Computed values

a 4-layer stack of H-MoTe2 in AbA BcB AbA BaB stacking, sites lettered from the bottom, anions in capitals
functional: r2SCAN+rVV10
remark: not checked against measurements
contribution of layer 1 from the bottom to the conduction band minimum: 9 %
contribution of layer 2 from the bottom to the conduction band minimum: 22 %
contribution of layer 3 from the bottom to the conduction band minimum: 44 %
contribution of layer 4 from the bottom to the conduction band minimum: 24 %